Calculations on brunogeierite (iron orthogermanate) with hybrid DFT (HSE06) (remark: without scattering by spins, k-mesh untested) yield a 300 K lattice thermal conductivity (LTC) along a from the Peierls–Boltzmann equation using HSE06 of 11.88 W m-1 K-1, a κ_lat along the b axis at 300 K from the phonon Boltzmann equation in HSE06 of 11.88 W m-1 K-1, a lattice thermal cond. κ_latt ∥ c (T = 300 K, HSE06, Boltzmann eq.) of 10.77 W m-1 K-1, an isotopically pure mean κ_L at 300 K (HSE06, BTE) of 11.60 W m-1 K-1 and a phonon thermal conductivity in the direction of highest conductivity at 300 K from HSE06 Boltzmann transport calculations of 11.88 W m-1 K-1.
Calculations on LaAsO4 [I41/a] with hybrid DFT (HSE06) yield a 300 K lattice thermal conductivity (LTC) along a from the Peierls–Boltzmann equation using HSE06 of 6.48 W m-1 K-1, a κ_lat along the b axis at 300 K from the phonon Boltzmann equation in HSE06 of 6.48 W m-1 K-1, a lattice thermal cond. κ_latt ∥ c (T = 300 K, HSE06, Boltzmann eq.) of 4.53 W m-1 K-1, a mean free path above which phonons carry half of the heat at 300 K (Boltzmann transport, HSE06) of 24.7 nm, an isotopically pure mean κ_L at 300 K (HSE06, BTE) of 5.83 W m-1 K-1 and a four-phonon scattering fraction for heat-carrying phonons at 300 K (BTE, HSE06) of 3.6 %.